According to PBE0, zincospiroffite (Zn2Te3O8) has a theoretical smallest direct gap of 5.57 eV, a calculated density of 5.42 g/cc and an E_compound − E_competing phases of -11 meV per atom. According to HSE06, InBi3Se6 (space group R3m) has a theoretical smallest direct gap of 0.82 eV. According to HSE06, Zn4KSb3O12 (space group R3) has a theoretical smallest direct gap of 3.95 eV, a calculated density of 5.66 g/cc and an E_compound − E_competing phases of -22 meV per atom. According to HSE06, SiS2 (space group P21/c) has a theoretical smallest direct gap of 4.12 eV. At the HSE06 level, InAgGeS4 (space group I-4) shows a theoretical smallest direct gap of 2.13 eV. According to HSE06, Ti8O13 (space group R-3) has a theoretical smallest direct gap of 0.63 eV. According to HSE06, InSmS3 (space group Pmc21) (remark: 4f levels left out) has a theoretical smallest direct gap of 2.37 eV. According to HSE06, Au2SrSiSe4 (space group I222) has a theoretical smallest direct gap of 1.73 eV. According to HSE06, LiSrN (space group P42/mmc) has a theoretical smallest direct gap of 1.77 eV. According to HSE06+D3, PbS2 (space group P-3m1) has a theoretical smallest direct gap of 1.01 eV, a calculated density of 6.58 g/cc and an E_compound − E_competing phases of 392 meV per atom. At the HSE06 level, AlGaAg2Se2S2 (space group C2) shows a theoretical smallest direct gap of 2.28 eV, a calculated density of 4.78 g/cc and an E_compound − E_competing phases of 25 meV per atom. At the HSE06 level, Cd2SeS (space group R3m) shows a theoretical smallest direct gap of 1.62 eV. At the HSE06 level, La2SeS2 (space group P-3m1) shows a theoretical smallest direct gap of 3.16 eV. At the r2SCAN level, BiBa4AsO (space group I4mm) shows a theoretical smallest direct gap of 0.94 eV. According to HSE06, ZnLa2BaO5 (space group I4/mcm) has a theoretical smallest direct gap of 4.94 eV, a calculated density of 6.76 g/cc and an E_compound − E_competing phases of 11 meV per atom. At the HSE06 level, Zr2LiN3 (space group Cmcm) shows a theoretical smallest direct gap of 1.35 eV, a theoretical energy gap including spin-orbit interaction of 1.34 eV, a calculated density of 4.67 g/cc and an E_compound − E_competing phases of 110 meV per atom.